Computed values

| formula | symmetry | case | method | remark | result | experiment |
|---|---|---|---|---|---|---|
| HfCuAl2 | P4/mmm | - | DFT (PBEsol) | - | lowest optical phonon at the zone centre (negative if imaginary) 114.0 cm⁻¹; resistivity from phonons at 300 K (in the basal plane) 13.24 μΩ cm; resistivity from phonons at 300 K (along c) 10.14 μΩ cm; electron-phonon coupling constant λ 0.247; electrons' mean free path at 300 K 12.70 nm | - |
| Cs4AuCuAs2 | C2/m | - | DFT (PBEsol) | - | lowest optical phonon at the zone centre (negative if imaginary) 35.63 cm⁻¹ | - |
| ordered Sc3Ta0.5Nb0.5O | Fm-3m | - | DFT (PBEsol) | - | lowest optical phonon at the zone centre (negative if imaginary) 54.48 cm⁻¹ | - |
| LaPd2Ga | R-3m | on the lattice of LaNi2Ga | DFT (PBEsol) | - | lowest optical phonon at the zone centre (negative if imaginary) 112.6 cm⁻¹ | - |
| Gd3ScO | Pm-3m | +2.4% biaxial strain in the (001) plane, other dimensions held | DFT (r2SCAN) | not the ground state | lowest optical phonon at the zone centre (negative if imaginary) 83.35 cm⁻¹ | - |
| wurtzite-derived Zn2PN3 | - | -2% biaxial strain in the (010) plane | DFT (r2SCAN) | - | lowest optical phonon at the zone centre (negative if imaginary) 130.5 cm⁻¹; mean electronic relative permittivity 4.991; long-wavelength refractive index (mean over directions) 2.234 | - |
| InGaS3 | Cmc2_1 | -0.75% biaxial strain in the (010) plane | HSE06+D3 | - | lowest optical phonon at the zone centre (negative if imaginary) 39.06 cm⁻¹ | - |
| coesite (SiO2) | - | -1% biaxial strain in the (010) plane | DFT (r2SCAN) | - | lowest optical phonon at the zone centre (negative if imaginary) 85.02 cm⁻¹; mean electronic relative permittivity 2.552; long-wavelength refractive index (mean over directions) 1.597 | unstrained SiO2 (amorphous): electronic permittivity 2.25; unstrained SiO2 (coesite, monoclinic, C2/c): refractive index 1.599 (at 589 nm) |
| LaCoP | I4_1md | - | PET-OMat-S (machine-learned potential) | - | lowest optical phonon at the zone centre (negative if imaginary) 84.56 cm⁻¹ | - |
| C15 NbCr2 | Fd-3m | - | HISS | - | lowest optical phonon at the zone centre (negative if imaginary) 198.2 cm⁻¹ | - |
| YCd2SbO6 | R3 | +2.25% shear strain between [0001] and [11-20] | DFT (r2SCAN) | - | lowest optical phonon at the zone centre (negative if imaginary) 89.23 cm⁻¹ | - |
| Ba2OsBiO6 | R-3 | +0.75% uniaxial strain along [1-100] | MACE-MPA-0 (machine-learned potential) | not the ground state | lowest optical phonon at the zone centre (negative if imaginary) 45.38 cm⁻¹ | - |